Computed values

Ag₁₁Sb₃ (Amm2)
functional: r2SCAN
mean Bader charge on silver atoms: 0.01 e
mean Bader charge on antimony atoms: -0.05 e

CdZnTe2 (P-4m2)
functional: r2SCAN+rVV10
mean Bader charge on cadmium atoms: 0.59 e
mean Bader charge on zinc atoms: 0.61 e
mean Bader charge on tellurium atoms: -0.60 e

BaCo₃V₂O₈(OH)₂ (R3̄m)
functional: r2SCAN+U
mean Bader charge on barium atoms: 1.70 e
mean Bader charge on cobalt atoms: 1.44 e
mean Bader charge on vanadium atoms: 2.27 e
mean Bader charge on oxygen atoms: -1.18 e
mean Bader charge on hydrogen atoms: 0.65 e

Ti4AgSi4 (C2/m)
functional: r2SCAN
mean Bader charge on titanium atoms: 1.29 e
mean Bader charge on silver atoms: -0.79 e
mean Bader charge on silicon atoms: -1.10 e

Cs2GeCl6 (Fm-3m)
functional: r2SCAN+rVV10
mean Bader charge on cesium atoms: 0.87 e
mean Bader charge on germanium atoms: 1.93 e
mean Bader charge on chlorine atoms: -0.61 e

Ca₈MgAu₂ (C2/m)
functional: r2SCAN
mean Bader charge on calcium atoms: 1.13 e
mean Bader charge on magnesium atoms: -2.63 e
mean Bader charge on gold atoms: -3.21 e

Cs₂CdCr₄O₁₄·2H₂O (P1̄)
functional: r2SCAN
mean Bader charge on cesium atoms: 0.93 e
mean Bader charge on cadmium atoms: 1.47 e
mean Bader charge on chromium atoms: 2.19 e
mean Bader charge on oxygen atoms: -0.91 e
mean Bader charge on hydrogen atoms: 0.64 e

Ra₃Bi₂O₆ (I4/mmm)
functional: r2SCAN
mean Bader charge on radium atoms: 1.59 e
mean Bader charge on bismuth atoms: 1.72 e
mean Bader charge on oxygen atoms: -1.37 e

BaSr5O6 (C2/m)
functional: r2SCAN
mean Bader charge on barium atoms: 1.45 e
mean Bader charge on strontium atoms: 1.54 e
mean Bader charge on oxygen atoms: -1.52 e

Ca₂Ir₄Ga₃Sn (P4̄m2)
functional: r2SCAN
mean Bader charge on calcium atoms: 1.46 e
mean Bader charge on iridium atoms: -1.26 e
mean Bader charge on gallium atoms: 0.48 e
mean Bader charge on tin atoms: 0.69 e

LaIn₂Sn (P4/mmm)
functional: r2SCAN
mean Bader charge on lanthanum atoms: 1.27 e
mean Bader charge on indium atoms: -0.30 e
mean Bader charge on tin atoms: -0.67 e

Sr2BiMnS5 (Cmc21)
functional: r2SCAN
mean Bader charge on strontium atoms: 1.56 e
mean Bader charge on bismuth atoms: 1.33 e
mean Bader charge on manganese atoms: 1.21 e
mean Bader charge on sulfur atoms: -1.13 e

Zr₂CuIn₃ (Cm)
functional: r2SCAN
mean Bader charge on zirconium atoms: 1.16 e
mean Bader charge on copper atoms: -0.60 e
mean Bader charge on indium atoms: -0.58 e

Hf₂TeS₆ (C2/m)
functional: r2SCAN+rVV10
mean Bader charge on hafnium atoms: 2.24 e
mean Bader charge on tellurium atoms: 1.32 e
mean Bader charge on sulfur atoms: -0.97 e

Sc₂AgGa₂ (C2/m)
functional: r2SCAN
mean Bader charge on scandium atoms: 1.53 e
mean Bader charge on silver atoms: -0.96 e
mean Bader charge on gallium atoms: -1.04 e

Mg₆AgSn₅ (Cmmm)
functional: r2SCAN
mean Bader charge on magnesium atoms: 1.49 e
mean Bader charge on silver atoms: -1.35 e
mean Bader charge on tin atoms: -1.52 e

Ba3In2Sn3 (Cmcm)
functional: r2SCAN
mean Bader charge on barium atoms: 1.19 e
mean Bader charge on indium atoms: -0.28 e
mean Bader charge on tin atoms: -1.00 e

Pb₂AcPaSe₆ (R3)
functional: r2SCAN+rVV10
mean Bader charge on lead atoms: 1.00 e
mean Bader charge on actinium atoms: 2.04 e
mean Bader charge on protactinium atoms: 2.19 e
mean Bader charge on selenium atoms: -1.04 e

Ca3RuO6 (P21/c)
functional: r2SCAN
mean Bader charge on calcium atoms: 1.59 e
mean Bader charge on ruthenium atoms: 2.27 e
mean Bader charge on oxygen atoms: -1.17 e

NaMn(SCN)₃·3H₂O (P3̄)
functional: r2SCAN+rVV10
mean Bader charge on sodium atoms: 0.89 e
mean Bader charge on manganese atoms: 1.48 e
mean Bader charge on carbon atoms: 0.54 e
mean Bader charge on oxygen atoms: -1.24 e
mean Bader charge on nitrogen atoms: -1.47 e
mean Bader charge on hydrogen atoms: 0.60 e

SrHCl₃ (P2₁/c)
functional: r2SCAN
mean Bader charge on strontium atoms: 1.65 e
mean Bader charge on hydrogen atoms: 0.41 e
mean Bader charge on chlorine atoms: -0.69 e

Ti₃Co₄In (P4/mmm)
functional: r2SCAN
mean Bader charge on titanium atoms: 1.35 e
mean Bader charge on cobalt atoms: -1.01 e
mean Bader charge on indium atoms: -0.02 e

AgTcCl₄ (P1̄)
functional: r2SCAN+rVV10
mean Bader charge on silver atoms: 0.67 e
mean Bader charge on technetium atoms: 1.28 e
mean Bader charge on chlorine atoms: -0.49 e

Cs₂HgF (C2/m)
functional: r2SCAN+rVV10
mean Bader charge on cesium atoms: 0.76 e
mean Bader charge on mercury atoms: -0.62 e
mean Bader charge on fluorine atoms: -0.89 e